r²SCAN+SOC run on Zr5Te6 (P-3m1, #164), Nb substitutional on Zr (NbZr) (site 1 of 4), sublattice concentration 1/15 finished: density of states within about 0.4 eV of the Fermi energy = 0.597 states/eV per atom
r²SCAN+rVV10 run on Ta4CrFe3 (P4/mmm, #123), neutral missing Ta atom (VTa) (next to 8 Fe), 32-atom supercell finished: density of states within about 0.4 eV of the Fermi energy = 0.770 states/eV per atom, spin polarization P close to the Fermi level = 3.03 %, net magnetic moment of the simulation cell (spin only) = 16.33 μ_B, largest single-site spin moment (m_max) = 2.244 μ_B
BLYP run on Pt4Cu3Sn (I4/mmm, #139) finished: density of states within about 0.4 eV of the Fermi energy = 0.352 states/eV per atom
HSE06+D3(BJ) run on HfTaS2Se2 (Cm) finished: density of states within about 0.4 eV of the Fermi energy = 0.260 states/eV per atom
GGA-PBEsol run on Y4AuAsSe2 (P2/m, #10), neutral missing Y atom (VY) (next to 2 As, 1 Au and 3 Se), 32-atom supercell finished: density of states within about 0.4 eV of the Fermi energy = 0.529 states/eV per atom
GGA-PBEsol run on ruthenium (R-3m, #166) finished: density of states within about 0.4 eV of the Fermi energy = 0.875 states/eV per atom
r²SCAN+SOC run on CoAgAl3 (P3m1), Ga substituting for Al (8-fold site), 1 in 18 finished: density of states within about 0.4 eV of the Fermi energy = 0.299 states/eV per atom
SOGGA run on H-phase Ti2AlC, F substitutional on C (FC), sublattice concentration 1/8 finished: density of states within about 0.4 eV of the Fermi energy = 0.456 states/eV per atom
GGA-PBEsol run on CrB-type scandium monosilicide (Cmcm, #63), Be substitutional on Si (BeSi), doped with 8.33% beryllium finished: density of states within about 0.4 eV of the Fermi energy = 0.560 states/eV per atom
DFT-LDA run on Ga3AlN2As2 (P3m1, #156) finished: density of states within about 0.4 eV of the Fermi energy = 0.126 states/eV per atom
HISS run on URu2Si2 (C2/m) finished: density of states within about 0.4 eV of the Fermi energy = 0.318 states/eV per atom, largest single-site spin moment (m_max) = 1.953 μ_B; vs lab value: URu2Si2 (CeCu2Si2 type, I4/mmm): ordered moment = 0.03 μB (for U)
HSE run on Rb2AcOsO6 (Fm-3m, #225), Sr substitutional on Rb (SrRb), sublattice concentration 1/8 finished: density of states within about 0.4 eV of the Fermi energy = 0.475 states/eV per atom